Simulation summary

crystal; space group; case; functional; V/N [Å³/atom]
SnInCu; R-3m; -; hybrid DFT (HSE06); 21.7
Hf3Si; Pm-3m; -; DFT (r2SCAN); 19.2
Zn2LaBaSr8; I4/mmm; -; r2SCAN+SOC; 45.6
In2PAs; R3m; +3% biaxial strain parallel to (0001); DFT (r2SCAN); 28.3